- ZrTaSnS₆ [No. 8]: TM (remark: doubtful: it includes the strain energy of another functional's geometry) formation energy -1.07 eV per atom
- InAlAs₂ [No. 156], (112̄0) plane strained biaxially by -3%: PET-OMAD-S (machine-learned potential) lowest optical phonon at the zone centre (negative if imaginary) 43.79 cm⁻¹